According to rev-vdW-DF2, TaTlLiKSe<sub>4</sub> (space group I222) has an average volume per atom of 27.4 A^3/atom.

At the r2SCAN level, Al<sub>8</sub>Rh<sub>3</sub>Ni (space group Pm-3m) shows an average volume per atom of 16.1 A^3/atom.

According to HSE03, Mg6La4CuAg (space group Fmm2) has an average volume per atom of 27.0 A^3/atom.

According to PBEsol, ordered Cs<sub>2</sub>S<sub>0.5</sub>Se<sub>0.5</sub> (space group R-3m) has an average volume per atom of 44.9 A^3/atom.